Hf₃Se₄Te₂ in P3̄m1 by rVV10 → volume 27.6 Å³/atom
MgCd3S2Se2 in R-3m by DFT (PBEsol) → lowest optical phonon at the zone centre (negative if imaginary) 40.94 cm⁻¹
barium calcium tantalate in P3̄m1 by OFR2 → volume 14.5 Å³/atom
ordered AlP₀.₅Sb₀.₅ in Pmc2₁ by PET-OMAD-S (machine-learned potential) → formation energy -0.30 eV/atom
2H-CuO₂Y, -0.8% equibiaxial strain in (101̄0) by DFT (PBEsol) (remark: without LO-TO splitting) → highest zone-center phonon frequency 745 cm-1
chalcopyrite Ga₀.₅Al₀.₅P by HSE06 hybrid DFT (remark: doubtful: it includes the strain energy of another functional's geometry) → formation energy -0.62 eV/atom
Fe₃GaIn₂Nb₃Ni₃ in Imm2 by HSE06 hybrid DFT (remark: doubtful: the cell isn't fully relaxed) → theoretical band gap 0.00 eV
CuZnAs in Cmcm by optB88-vdW → density of states within about 0.2 eV of the Fermi level 0.334 states/eV per atom